First-principles data

r²SCAN+rVV10 predicts that the reaction H2(g) → H* + H* (dissociative adsorption; H goes to the Al adatom and H to the N rest atom) at an adatom and the nearest rest atom (bare Al and bare N) on AlN (0001̄) surface, 2×2, Al adatoms, otherwise adsorbate-free (1.00 nm² slab cell) has a transition-state interatomic distance of the H–Al bond made in the reaction of 2.05 Å, a transition-state interatomic distance of the H–N bond made in the reaction of 1.56 Å, a R(H-H) in the transition-state geometry, bond broken of 0.94 Å and a minimum possible magnitude of the imaginary frequency at the saddle point of 827 cm-1.